Relaxed structures from a DFT study of Si on Al's site at the Sb core of the 30° Shockley partial in AlSb (F-43m)

They can include metastable forms and reference structures, such as a clean host or a free molecule. Learned potentials proposed many of the starting structures, and made any amorphous part.

The defect in the dipole's cell (Al287Sb288Si, charge +1), relaxed in r2SCAN:
576
Lattice="23.3494 -21.4254 1.0394 22.1577 21.4254 -0.9375 0 0 17.4789" pbc="T T T"
Sb 13.605 10.239 -0.401
Al 16.151 11.126 -0.263
Al 31.293 11.132 -0.325
Sb 18.732 6.684 -0.213
Sb 26.31 6.665 -0.178
Al 28.825 7.549 -0.236
Al 21.263 7.562 -0.177
Sb 21.231 10.237 -0.19
Sb 28.789 10.223 -0.239
Al 23.756 11.12 -0.184
Sb 16.18 13.808 -0.234
Al 18.72 14.695 -0.155
Al 26.273 14.683 -0.176
Al 18.807 4.012 -0.142
Al 26.387 3.992 -0.119
Sb 23.755 13.798 -0.144
Sb 18.788 17.373 -0.062
Sb 26.296 17.366 -0.092
Al 24.002 0.431 0.037
Al 16.558 0.456 0.032
Al 21.325 18.281 -0.033
Sb 14.089 -0.493 0.119
Al 14.145 -3.176 0.294
Al 29.271 -3.119 0.252
Sb 31.912 -7.562 0.42
Sb 34.465 -3.91 0.416
Al 11.68 -6.864 0.499
Al 34.444 -6.614 0.523
Sb 11.706 -4.224 0.509
Sb 9.135 -7.635 0.651
Al 6.645 -3.173 0.767
Al 37.026 -3.065 0.911
Sb 6.722 -0.445 0.917
Al 4.241 0.509 1.02
Sb 44.899 -0.463 1.171
Al 42.398 0.449 1.235
Sb 4.591 3.154 1.318
Sb 37.196 -0.405 1.368
Al 7.159 3.986 1.408
Sb 7.241 6.671 1.48
Al 37.577 4.079 1.617
Sb 37.617 6.742 1.657
Al 9.788 7.545 1.702
Sb 12.448 3.071 1.834
Sb 35.072 3.257 1.811
Al 32.586 7.615 1.807
Sb 32.566 10.278 1.836
Al 12.343 11.17 1.759
Sb 14.912 6.683 1.867
Sb 30.094 6.676 1.94
Sb 17.43 10.246 1.935
Sb 10.433 -0.666 2.036
Al 14.98 4.01 1.95
Al 30.16 3.998 2.005
Sb 22.527 6.669 2.016
Al 17.452 7.57 1.958
Al 25.049 7.552 2.007
Sb 25.012 10.227 1.997
Al 19.965 11.129 1.993
Al 27.53 11.108 1.954
Sb 19.978 13.806 2.032
Sb 27.517 13.782 1.992
Sb 32.743 -0.454 2.12
Sb 20.077 3.113 2.065
Sb 27.654 3.104 2.069
Al 22.602 3.996 2.079
Al 22.505 14.696 2.052
Sb 22.559 17.374 2.144
Al 25.081 18.278 2.124
Sb 25.303 -0.461 2.217
Al 20.232 0.445 2.235
Al 27.815 0.432 2.179
Sb 17.718 -0.45 2.279
Al 12.828 0.449 2.256
Sb 20.398 -18.296 2.396
Al 22.913 -17.386 2.36
Sb 22.986 -14.712 2.441
Al 22.989 -6.688 2.446
Sb 22.929 -4.015 2.372
Al 17.877 -3.123 2.399
Al 25.452 -3.131 2.378
Al 17.969 -13.805 2.506
Al 25.51 -13.817 2.452
Sb 17.974 -11.134 2.534
Sb 25.543 -11.142 2.481
Al 28.076 -10.261 2.527
Al 20.49 -10.247 2.483
Sb 20.469 -7.574 2.464
Sb 28.073 -7.585 2.498
Al 15.419 -6.708 2.549
Sb 15.375 -4.031 2.497
Sb 30.566 -4.013 2.478
Al 33.092 -3.077 2.532
Al 30.605 -6.689 2.58
Al 10.395 -3.293 2.632
Al 35.057 0.718 2.621
Sb 33.164 -11.185 2.686
Al 12.932 -10.288 2.674
Sb 12.917 -7.62 2.71
Sb 35.715 -7.558 2.739
Al 7.867 -6.759 2.845
Sb 7.879 -4.086 2.916
Al 38.265 -6.701 2.98
Al 8.178 0.481 3.034
Sb 38.325 -4.022 3.07
Al 40.887 -3.143 3.171
Sb 3.112 -0.462 3.227
Al 0.604 0.457 3.294
Sb 41.154 -0.474 3.401
Al 38.656 0.4 3.505
Sb 8.506 3.098 3.572
Sb 38.802 3.102 3.752
Al 11.089 3.924 3.948
Sb 11.078 6.622 3.916
Al 36.364 7.611 3.862
Al 33.868 4.177 4.007
Sb 33.827 6.818 3.999
Al 13.615 7.559 4.029
Sb 13.613 10.252 3.97
Al 31.305 11.138 4.039
Al 28.833 7.563 4.129
Sb 28.796 10.236 4.129
Al 16.154 11.139 4.109
Sb 16.175 13.822 4.14
Sb 16.259 3.114 4.177
Sb 31.426 3.104 4.177
Al 18.797 4.003 4.232
Al 26.388 3.994 4.247
Sb 18.726 6.676 4.158
Sb 26.319 6.668 4.189
Al 21.258 7.559 4.194
Sb 21.23 10.235 4.179
Al 23.756 11.122 4.186
Sb 23.764 13.8 4.224
Al 18.715 14.7 4.22
Al 26.284 14.691 4.194
Al 31.522 0.408 4.33
Sb 23.876 3.106 4.273
Sb 18.774 17.377 4.32
Sb 26.337 17.373 4.278
Al 21.309 18.282 4.343
Sb 21.531 -0.454 4.408
Sb 29.021 -0.463 4.41
Al 24.039 0.435 4.391
Al 16.41 0.451 4.439
Sb 24.161 -18.29 4.537
Al 21.66 -3.125 4.547
Al 19.142 -17.398 4.598
Al 26.689 -17.378 4.561
Sb 26.776 -14.706 4.637
Al 21.725 -13.82 4.635
Sb 24.257 -7.578 4.64
Sb 19.148 -4.018 4.58
Sb 26.731 -4.025 4.586
Al 29.257 -3.125 4.628
Sb 13.879 -0.472 4.563
Sb 19.21 -14.718 4.674
Al 29.319 -13.834 4.702
Sb 29.361 -11.15 4.721
Sb 21.746 -11.143 4.665
Al 16.717 -10.255 4.73
Al 24.27 -10.253 4.662
Sb 16.695 -7.584 4.718
Al 19.207 -6.691 4.65
Al 26.787 -6.698 4.668
Al 14.1 -3.143 4.673
Sb 14.211 -11.157 4.827
Al 31.899 -10.253 4.846
Sb 31.917 -7.559 4.788
Sb 34.485 -3.908 4.78
Al 11.623 -6.699 4.881
Al 34.452 -6.612 4.888
Sb 11.591 -3.999 4.9
Sb 9.126 -7.615 5.016
Al 6.7 -3.159 5.151
Al 35.118 0.717 5.235
Al 37.068 -3.098 5.26
Sb 6.969 -0.475 5.255
Al 4.443 0.463 5.383
Sb 44.838 -0.461 5.558
Al 42.333 0.45 5.636
Sb 37.435 -0.473 5.717
Sb 4.636 3.133 5.68
Al 7.188 4.014 5.752
Sb 7.249 6.691 5.851
Al 37.605 4.083 5.956
Sb 37.626 6.745 6.026
Sb 35.116 3.234 6.135
Al 9.796 7.556 6.063
Al 12.346 11.179 6.129
Sb 12.404 3.052 6.218
Sb 14.902 6.668 6.24
Al 32.577 7.629 6.209
Sb 32.562 10.289 6.218
Al 14.952 3.987 6.329
Al 30.148 4.004 6.342
Sb 30.087 6.681 6.309
Al 17.444 7.562 6.328
Sb 17.428 10.24 6.302
Al 27.529 11.105 6.325
Sb 20.085 3.115 6.433
Sb 27.645 3.104 6.439
Al 22.608 3.998 6.448
Sb 22.531 6.67 6.384
Al 25.052 7.552 6.373
Sb 25.012 10.225 6.366
Al 19.964 11.124 6.361
Sb 19.981 13.801 6.398
Sb 27.514 13.777 6.367
Al 22.508 14.695 6.417
Sb 32.963 -0.393 6.472
Sb 22.568 17.373 6.504
Al 25.088 18.285 6.478
Sb 17.762 -0.455 6.587
Sb 25.269 -0.465 6.607
Al 20.263 0.447 6.571
Al 27.77 0.432 6.58
Al 22.904 -17.387 6.732
Sb 22.923 -4.016 6.748
Sb 20.384 -18.296 6.769
Sb 22.983 -14.711 6.811
Al 25.508 -13.81 6.822
Sb 25.545 -11.136 6.849
Sb 20.466 -7.573 6.84
Al 22.987 -6.689 6.82
Sb 15.38 -4.039 6.84
Sb 30.591 -3.99 6.842
Al 17.881 -3.127 6.755
Al 25.446 -3.134 6.752
Al 12.667 0.433 6.803
Al 17.975 -13.801 6.874
Sb 17.975 -11.131 6.908
Al 28.081 -10.255 6.896
Al 20.491 -10.246 6.856
Sb 28.083 -7.576 6.865
Al 15.425 -6.713 6.905
Al 30.618 -6.672 6.946
Al 33.123 -3.042 6.888
Al 12.932 -10.294 7.012
Sb 12.922 -7.631 7.008
Sb 33.169 -11.176 7.055
Sb 35.713 -7.55 7.112
Al 7.864 -6.768 7.227
Al 10.372 -3.279 7.202
Sb 7.862 -4.104 7.324
Al 38.261 -6.693 7.362
Sb 38.309 -4.013 7.469
Sb 3.133 -0.454 7.537
Al 40.869 -3.131 7.554
Al 0.631 0.461 7.62
Al 8.007 0.489 7.582
Sb 10.373 -0.661 7.814
Sb 41.07 -0.455 7.821
Al 38.559 0.475 7.964
Sb 8.465 3.118 7.952
Sb 38.786 3.15 8.135
Al 36.36 7.616 8.229
Al 11.058 3.937 8.321
Al 33.867 4.055 8.348
Sb 11.068 6.633 8.286
Sb 13.614 10.255 8.338
Sb 33.852 6.728 8.355
Al 13.609 7.563 8.396
Al 31.291 11.139 8.414
Sb 16.281 3.117 8.54
Sb 31.391 3.132 8.534
Sb 18.734 6.686 8.526
Al 28.825 7.55 8.503
Sb 21.231 10.238 8.549
Sb 28.789 10.224 8.5
Al 16.158 11.135 8.476
Sb 16.185 13.816 8.505
Al 31.607 0.469 8.615
Sb 23.873 3.103 8.646
Al 18.807 4.015 8.597
Al 26.387 3.993 8.621
Sb 26.31 6.666 8.561
Al 21.265 7.564 8.563
Al 23.756 11.121 8.556
Sb 23.754 13.798 8.596
Al 18.724 14.7 8.585
Al 26.271 14.685 8.563
Sb 26.298 17.363 8.649
Sb 29.099 -0.454 8.743
Sb 18.793 17.377 8.678
Al 21.33 18.284 8.706
Sb 21.489 -0.453 8.794
Al 24.002 0.432 8.776
Al 16.579 0.461 8.78
Sb 24.173 -18.288 8.897
Al 26.704 -17.38 8.906
Al 21.647 -3.123 8.919
Sb 14.124 -0.487 8.868
Al 19.143 -17.392 8.975
Sb 19.21 -14.714 9.046
Sb 26.781 -14.706 8.998
Al 21.727 -13.818 9.005
Sb 21.752 -11.142 9.034
Al 24.275 -10.251 9.032
Sb 24.265 -7.576 9.009
Al 19.194 -6.688 9.022
Al 26.795 -6.695 9.036
Sb 19.132 -4.013 8.954
Sb 26.742 -4.019 8.952
Al 14.144 -3.169 9.038
Al 29.271 -3.12 8.991
Al 29.322 -13.828 9.069
Sb 29.36 -11.146 9.093
Al 16.705 -10.254 9.101
Sb 16.679 -7.581 9.093
Sb 14.188 -11.137 9.199
Al 31.898 -10.251 9.214
Sb 31.913 -7.558 9.159
Al 11.683 -6.871 9.243
Sb 34.467 -3.908 9.154
Al 34.445 -6.61 9.262
Sb 11.714 -4.239 9.25
Sb 9.132 -7.627 9.389
Al 6.639 -3.15 9.524
Al 37.027 -3.063 9.649
Sb 6.703 -0.456 9.713
Al 4.254 0.495 9.79
Sb 44.912 -0.461 9.912
Al 42.408 0.448 9.975
Sb 37.198 -0.404 10.105
Sb 4.606 3.15 10.057
Al 7.169 4.023 10.121
Sb 7.238 6.698 10.231
Al 37.578 4.08 10.355
Sb 37.617 6.742 10.396
Al 9.789 7.559 10.434
Sb 35.072 3.258 10.549
Al 32.586 7.615 10.545
Al 12.346 11.178 10.498
Sb 12.445 3.081 10.558
Sb 14.916 6.689 10.603
Sb 32.567 10.277 10.572
Sb 10.456 -0.671 10.739
Al 14.976 4.014 10.686
Al 30.16 3.998 10.744
Sb 30.094 6.675 10.679
Al 17.454 7.574 10.697
Al 25.05 7.554 10.747
Sb 17.432 10.25 10.674
Sb 25.014 10.228 10.737
Al 19.967 11.131 10.732
Al 27.531 11.11 10.694
Sb 27.521 13.785 10.73
Sb 20.079 3.115 10.804
Sb 27.654 3.104 10.808
Al 22.603 3.998 10.819
Sb 22.528 6.671 10.756
Sb 19.979 13.808 10.773
Al 22.507 14.698 10.791
Sb 32.743 -0.454 10.858
Al 27.815 0.432 10.919
Sb 22.561 17.376 10.886
Al 25.083 18.281 10.859
Sb 25.303 -0.462 10.956
Sb 17.731 -0.449 11.026
Al 20.241 0.447 10.979
Al 12.835 0.458 10.983
Sb 20.399 -18.296 11.134
Al 22.914 -17.387 11.095
Sb 22.929 -4.015 11.111
Al 17.88 -3.122 11.141
Al 25.452 -3.132 11.117
Sb 22.989 -14.712 11.18
Al 17.969 -13.805 11.244
Al 25.513 -13.817 11.188
Sb 25.544 -11.143 11.219
Al 20.491 -10.247 11.221
Sb 20.47 -7.574 11.202
Sb 28.073 -7.585 11.239
Al 22.99 -6.687 11.185
Sb 15.377 -4.03 11.238
Sb 30.566 -4.012 11.218
Sb 17.975 -11.134 11.272
Al 28.078 -10.262 11.27
Al 15.42 -6.707 11.29
Al 30.606 -6.689 11.32
Al 33.092 -3.077 11.271
Sb 33.166 -11.173 11.426
Al 12.933 -10.29 11.417
Al 10.404 -3.284 11.361
Al 35.057 0.718 11.356
Sb 12.92 -7.624 11.454
Sb 35.717 -7.552 11.479
Al 7.87 -6.754 11.59
Al 38.267 -6.698 11.719
Sb 7.887 -4.08 11.659
Sb 38.326 -4.019 11.81
Al 8.207 0.476 11.761
Al 40.887 -3.142 11.91
Sb 3.103 -0.461 11.988
Al 0.598 0.459 12.049
Sb 41.154 -0.472 12.137
Al 38.655 0.401 12.242
Sb 8.508 3.1 12.289
Sb 38.801 3.102 12.49
Sb 11.078 6.629 12.649
Al 36.364 7.609 12.602
Al 11.084 3.933 12.667
Al 33.868 4.177 12.746
Sb 33.827 6.817 12.737
Sb 13.614 10.254 12.709
Al 13.616 7.562 12.763
Al 16.155 11.141 12.848
Al 31.309 11.13 12.778
Sb 16.26 3.116 12.911
Sb 31.426 3.104 12.916
Sb 18.727 6.678 12.898
Sb 26.32 6.668 12.928
Al 21.259 7.561 12.934
Al 28.834 7.561 12.868
Sb 21.232 10.237 12.918
Sb 28.797 10.235 12.868
Al 23.759 11.124 12.925
Sb 16.174 13.823 12.88
Al 26.289 14.694 12.932
Sb 23.877 3.106 13.012
Al 18.798 4.004 12.971
Al 26.389 3.994 12.987
Sb 23.768 13.805 12.964
Al 18.714 14.701 12.96
Sb 26.341 17.383 13.017
Sb 29.021 -0.463 13.149
Al 24.042 0.436 13.133
Al 31.522 0.408 13.069
Sb 18.771 17.377 13.06
Al 21.305 18.282 13.081
Sb 21.536 -0.455 13.153
Al 16.415 0.454 13.179
Sb 24.158 -18.288 13.276
Al 19.142 -17.398 13.336
Al 26.684 -17.374 13.278
Sb 19.151 -4.019 13.32
Sb 26.731 -4.025 13.326
Al 21.663 -3.125 13.288
Sb 13.879 -0.469 13.293
Sb 19.21 -14.718 13.412
Sb 26.775 -14.703 13.378
Al 21.725 -13.82 13.371
Al 29.318 -13.831 13.449
Sb 21.747 -11.143 13.403
Al 24.27 -10.252 13.4
Sb 24.257 -7.578 13.379
Al 19.209 -6.692 13.39
Al 26.787 -6.698 13.408
Al 14.104 -3.139 13.414
Al 29.257 -3.125 13.368
Sb 29.36 -11.148 13.47
Al 16.718 -10.256 13.469
Sb 16.697 -7.586 13.457
Sb 31.917 -7.559 13.529
Sb 34.484 -3.907 13.52
Sb 14.212 -11.159 13.569
Al 31.899 -10.252 13.587
Al 11.626 -6.698 13.622
Al 34.452 -6.612 13.629
Sb 11.591 -3.992 13.635
Sb 9.132 -7.623 13.752
Al 6.713 -3.17 13.902
Al 37.067 -3.098 13.999
Sb 6.989 -0.446 14.044
Al 35.117 0.717 13.974
Al 4.426 0.478 14.145
Sb 44.82 -0.461 14.302
Al 42.32 0.452 14.379
Sb 4.615 3.142 14.414
Al 7.168 3.991 14.449
Sb 37.434 -0.473 14.455
Sb 7.251 6.67 14.598
Al 37.604 4.082 14.695
Sb 37.626 6.744 14.766
Al 9.795 7.546 14.799
Sb 12.403 3.068 14.941
Sb 35.116 3.234 14.874
Al 32.579 7.625 14.949
Al 12.343 11.173 14.869
Sb 14.9 6.668 14.977
Sb 30.088 6.68 15.048
Sb 17.427 10.239 15.041
Sb 32.564 10.285 14.957
Al 14.962 3.989 15.065
Al 30.149 4.004 15.081
Sb 22.53 6.67 15.123
Al 17.444 7.561 15.068
Al 25.052 7.55 15.113
Sb 25.011 10.224 15.106
Al 19.963 11.123 15.101
Al 27.529 11.1 15.064
Sb 19.98 13.8 15.137
Sb 27.511 13.774 15.106
Sb 32.963 -0.394 15.212
Sb 20.085 3.114 15.171
Sb 27.645 3.104 15.179
Al 22.608 3.997 15.187
Al 22.507 14.693 15.155
Sb 22.562 17.371 15.242
Al 25.082 18.279 15.215
Sb 17.759 -0.457 15.328
Sb 25.271 -0.465 15.348
Al 20.262 0.446 15.312
Al 27.772 0.432 15.32
Sb 20.38 -18.295 15.509
Al 22.9 -17.384 15.469
Sb 22.925 -4.017 15.488
Al 17.884 -3.128 15.494
Al 25.447 -3.133 15.492
Al 12.667 0.463 15.516
Sb 22.98 -14.709 15.55
Al 17.975 -13.802 15.612
Al 25.503 -13.808 15.558
Sb 17.976 -11.132 15.647
Sb 25.543 -11.134 15.588
Al 28.079 -10.253 15.64
Al 20.491 -10.247 15.595
Sb 20.467 -7.574 15.579
Sb 28.082 -7.574 15.607
Al 15.428 -6.715 15.644
Al 22.988 -6.689 15.559
Sb 15.382 -4.04 15.577
Sb 30.591 -3.99 15.582
Al 33.123 -3.043 15.628
Sb 12.924 -7.63 15.748
Al 30.618 -6.673 15.687
Sb 33.166 -11.184 15.796
Al 12.933 -10.294 15.752
Sb 35.711 -7.556 15.853
Al 10.359 -3.29 15.93
Al 7.867 -6.797 15.964
Al 38.258 -6.696 16.102
Sb 7.864 -4.129 16.062
Sb 38.305 -4.015 16.209
Al 40.864 -3.133 16.294
Sb 3.11 -0.459 16.274
Si 8.028 0.457 16.331
Al 0.61 0.466 16.36
Sb 10.352 -0.65 16.592
Sb 41.06 -0.456 16.562
Al 38.552 0.475 16.704
Sb 8.438 3.058 16.667
Sb 38.784 3.149 16.876
Sb 11.048 6.602 17.027
Al 36.36 7.615 16.968
Al 11.077 3.897 17.071
Al 33.868 4.054 17.089
Sb 33.852 6.727 17.096
Al 13.601 7.543 17.136
Sb 16.278 3.114 17.279
Sb 31.392 3.132 17.274
Al 31.608 0.469 17.355
Sb 23.872 3.103 17.385
Sb 21.488 -0.454 17.533
Sb 29.1 -0.453 17.483
Sb 24.166 -18.285 17.637
Al 26.694 -17.37 17.645
Al 19.141 -17.392 17.716
Sb 26.775 -14.7 17.737
Al 21.725 -13.818 17.746
Sb 24.264 -7.576 17.749
Sb 19.133 -4.014 17.693
Sb 26.742 -4.017 17.693
Al 21.648 -3.124 17.659
Sb 19.209 -14.714 17.786
Al 29.319 -13.836 17.809
Sb 29.36 -11.153 17.833
Sb 21.751 -11.142 17.775
Al 16.706 -10.256 17.84
Al 24.273 -10.251 17.772
Sb 16.68 -7.582 17.832
Al 19.195 -6.689 17.762
Al 26.794 -6.692 17.776
Sb 14.189 -11.138 17.938
Al 31.898 -10.256 17.955
